| compound | system | functional | remark | force on O at 4.75 fs (positive back toward the surface) [eV/Å] | force on O at 10.37 fs (positive back toward the surface) [eV/Å] | force on O at 18.17 fs (positive back toward the surface) [eV/Å] | force on O at 27.17 fs (positive back toward the surface) [eV/Å] | force on O at 40.67 fs (positive back toward the surface) [eV/Å] | force on O at 57.17 fs (positive back toward the surface) [eV/Å] |
|---|---|---|---|---|---|---|---|---|---|
| amorphous SiO2 with 1.4 free OH per nm² | recoil ejection of O from the surface, kick along the outward normal to the O atom, which has 2 O-Si bonds to the surface and lies 0.64 Å below the highest atom, 1.45 nm² cell at 0 K, one trajectory after a recoil of 11.25 eV | r2SCAN molecular dynamics | a learned potential made the glass | 6.34 | 7.31 | 4.31 | 1.54 | 0.77 | 0.34 |